Calculations on the reaction Ni(PF3)4(g) + 1/2 Si2Cl6(g) + 3/2 H2(g) → NiSi(s) + 4 PF3(g) + 3 HCl(g) with rev-vdW-DF2 (remark: this method missed its lab check, putting depositions too far uphill) yield a free energy of reaction, ΔGr, at 200 °C and a partial pressure of 1 bar for each gas of -0.22 eV, a free energy of reaction, ΔGr, at 300 °C and a partial pressure of 1 bar for each gas of -0.84 eV and a free energy of reaction, ΔGr, at 400 °C and a partial pressure of 1 bar for each gas of -1.46 eV.
Calculations on the reaction 1/2 [RhCl(CO)2]2(g) + 1/2 H2(g) → Rh(s) + 2 CO(g) + HCl(g) with optB88-vdW//rev-vdW-DF2 (remark: this method missed its lab check, putting depositions too far uphill) yield a free energy of reaction, ΔGr, at 200 °C and a partial pressure of 1 bar for each gas of 0.22 eV, a free energy of reaction, ΔGr, at 300 °C and a partial pressure of 1 bar for each gas of -0.06 eV and a free energy of reaction, ΔGr, at 400 °C and a partial pressure of 1 bar for each gas of -0.33 eV.
Calculations on the reaction 3 Mo(PF3)6(g) + SiCl4(g) + 2 H2(g) → Mo3Si(s) + 18 PF3(g) + 4 HCl(g) with r2SCAN+rVV10//rev-vdW-DF2 (remark: this method missed its lab check, putting depositions too far uphill) yield a free energy of reaction, ΔGr, at 200 °C and a partial pressure of 1 bar for each gas of 0.75 eV and a free energy of reaction, ΔGr, at 300 °C and a partial pressure of 1 bar for each gas of -1.93 eV.
With RPBE//rev-vdW-DF2, we obtain for the reaction [RhCl(CO)2]2(g) → 2 Rh(s) + 2 C(s) + 2 CO2(g) + Cl2(g) (remark: this method missed its lab check, putting depositions too far uphill) a free energy of reaction, ΔGr, at 200 °C and a partial pressure of 1 bar for each gas of 0.07 eV, a free energy of reaction, ΔGr, at 300 °C and a partial pressure of 1 bar for each gas of -0.10 eV and a free energy of reaction, ΔGr, at 400 °C and a partial pressure of 1 bar for each gas of -0.27 eV.
With optB88-vdW//rev-vdW-DF2, we obtain for the reaction RuCp2(g) + 5 H2(g) → Ru(s) + 5 C2H4(g) (remark: this method missed its lab check, putting depositions too far uphill) a free energy of reaction, ΔGr, at 200 °C and a partial pressure of 1 bar for each gas of 0.03 eV, a free energy of reaction, ΔGr, at 300 °C and a partial pressure of 1 bar for each gas of -0.03 eV and a free energy of reaction, ΔGr, at 400 °C and a partial pressure of 1 bar for each gas of -0.07 eV.